O diffusion toward the bulk at the Si-terminated ZrSi2(021) surface, axes c < a < b, 1.6 O atoms/nm², from its most stable site up to 2.58 Å deep to that 2.58 to 5.16 Å deep; RPBE on rescaled rev-vdW-DF2 geometries (remark: not checked against measurements; not the effective barrier, as the route passes a lower minimum that would trap the atom); energy of the saddle point relative to the starting site (without zero-point energy): 1.08 eV
outward N diffusion at Si-terminated C54 TiSi2(111), axes a < b < c, the most weakly bound atom of an adsorbed layer of 4.4 N atoms/nm² (3 per cell), with the others left on the surface, from its most stable site 2.15 to 4.3 Å deep to that up to 2.15 Å deep; RPBE on rescaled rev-vdW-DF2 geometries (remark: not checked against measurements; the clean surface is partly reconstructed; a lower route may have been missed; not the effective barrier, as the route passes a lower minimum that would trap the atom); energy of the saddle point relative to the starting site (without zero-point energy): 0.56 eV
outward sulfur transport at the WSi2(112) surface (tetragonal phase, Si termination), sulfur at 1.2 atoms per nm², moving from its lowest energy minimum at depths of 2.15 to 4.3 Å to its lowest at depths up to 2.15 Å; rev-vdW-DF2 (remark: not checked against measurements; metastable, as a structure with a displaced host atom lies over 1 eV lower; a lower route may have been missed; the saddle leads to a state with a displaced host atom; not the effective barrier, as the route passes a lower minimum that would trap the atom); energy of the saddle point relative to the starting site (without zero-point energy): 0.62 eV